Simulation summary

SmCd$_3$ (space group P6$_3$/mmc); GGA-PBEsol; enthalpy of formation: -0.27 eV/atom
argentic fluoride (AgF$_2$) (space group Pa$\bar{3}$); GGA-PBE; enthalpy of formation: -1.09 eV/atom; vs experiment: AgF2 (Pbca): formation enthalpy = -354 kJ/mol (298.15 K)
molybdenum monoboride (MoB) (space group Pnma); r²SCAN; enthalpy of formation: -0.48 eV/atom; vs experiment: MoB (phase not stated): formation enthalpy = -21 kcal/mol (298 K)
vacancy-ordered layered perovskite caesium bismuth bromide; r²SCAN; enthalpy of formation: -1.43 eV/atom
MgMn4S8 (space group R-3m); r²SCAN; enthalpy of formation: -0.94 eV/atom
Fe5Sc3O12 (space group Ia-3d); r2SCAN+U; enthalpy of formation: -2.44 eV/atom
Ca$_{14}$Fe$_4$O$_{19}$ (space group C2/m); r2SCAN+U; enthalpy of formation: -2.86 eV/atom
trisilver phosphate (Ag$_3$PO$_4$) (space group P$\bar{4}$b2); r²SCAN; enthalpy of formation: -1.21 eV/atom; vs experiment: Ag3PO4 (P-43n): formation enthalpy = -988.31 kJ/mol
lutetium orthotantalate (LuTaO$_4$) (space group Pnna); r2SCANh; enthalpy of formation: -3.54 eV/atom
LuYBi$_2$ (space group R$\bar{3}$m); GGA-PBE; enthalpy of formation: -0.82 eV/atom
PbSn$_2$Br$_2$F$_4$ (space group C2/m); vdW-DF-cx; enthalpy of formation: -1.83 eV/atom
Pb2CuReO6 (space group P-1); r²SCAN; enthalpy of formation: -1.40 eV/atom